DFT results

formula & case & functional & minimum Rh–P interatomic distance in charge state +2 [angstrom] & off-center displacement of Rh (charge state +2) [angstrom] & minimum Rh–P interatomic distance in charge state +1 [angstrom] & off-center displacement of Rh (charge state +1) [angstrom] & minimum Rh–P interatomic distance in charge state 0 [angstrom] & off-center displacement of Rh (charge state 0) [angstrom] \\
\hline
gallium(III) phosphide & substitutional rhodium on the gallium site (RhGa) & DD-RSH-CAM & 2.26 & 0.09 & 2.27 & 0.03 & 2.25 & 0.25 \\